Calculated properties

When Ag$_2$LiSbSeS$_3$ [P1] is calculated with r2SCAN, the volume is 24 Å^3/atom.
We ran r2SCAN+U on Cr$_{20}$O$_{29}$S [C2] and found that its volume is 10 Å^3/atom.
When WYBaKO$_6$ [P4/nmm] is calculated with r2SCAN, the volume is 15 Å^3/atom.
We ran r2SCAN on Os2TiAl [Fm-3m] and found that its volume is 14 Å^3/atom.
We ran r2SCAN on MoNb$_8$C$_9$ [P-31m] and found that its volume is 11 Å^3/atom.
We ran r2SCAN on Nb$_2$Ta$_2$SnTi$_3$Al$_4$O$_{24}$ [Pm] and found that its volume is 10 Å^3/atom.
When Hg3O(NO3)N [P3m1] is calculated with r2SCAN+D4, the volume is 15 Å^3/atom.
We ran HSE06 on KMo2O4 [P-1] and found that its volume is 13 Å^3/atom.